First-principles data

## Mg2Hg2S3Se (P3m1)
PBEsol results
compression modulus: 55 GPa

## Cu5AuAs2 (I4/mmm)
r²SCAN results
remark: doubtful: the cell and its end members may not have kept one structure
E_mix (ref. Cu3As and Au3As, both Pm-3m): -4.764 meV/atom

## orthorhombic ordered Cs0.5Rb0.5Mg0.5Cd0.5P (Pmm2)
r²SCAN results
largest normal-mode wavenumber at the simulation cell's Brillouin-zone center: 295.3 cm-1
E_mix (ref. CsRbMg2P2 and CsRbCd2P2, both P4mm): -6.239 meV/atom

## orthorhombic ZrRhNiCu (Pmmm), uniaxial [001] strain of +4.5%, laterally clamped
PET-OMAD-S (machine-learned potential) results
remark: without LO-TO splitting
highest phonon wavenumber at q = 0 (without LO–TO splitting): 208 cm-1

## monoclinic ordered Hf0.5Zr0.5V5 (C2/m)
r²SCAN results
DOS within ~0.4 eV of E_F: 1.564 states/eV per atom

## Sr2AgZn (Amm2)
HSE06 results
ΔH_f: -0.2 eV atom⁻¹

## α-Ti (P6_3/mmc), uniaxial strain ε = -0.8% along [1-100]
HSE06 results
DOS within ~0.2 eV of E_F: 0.550 states/eV per atom
average v_F: 4.282 10⁵ m/s

## trigonal BaZnO2 (P3_121), uniaxial strain ε = -2.4% along [0001]
PBEsol results
remark: without LO-TO splitting
highest phonon wavenumber at q = 0 (without LO–TO splitting): 618 cm-1

## cubic MgTaF6 (Fm-3m)
r²SCAN results
remark: without LO-TO splitting
highest phonon wavenumber at q = 0 (without LO–TO splitting): 686 cm-1

## Na2CaPbBr6 (R3)
LC-ωPBE+SOC results
volume per atom: 32 Å3/atom

## ZnGa2SiAs4 (I-42m), -1% biaxial strain in the (100) plane
PET-OMAD-S (machine-learned potential) results
volume per atom: 22 Å3/atom

## c-Hf3N4, uniaxial strain ε = -1.5% along [110]
PBEsol results
strain energy E_s: 2.903 meV/atom
uniaxial tensile stress (negative in compression): -6.047 GPa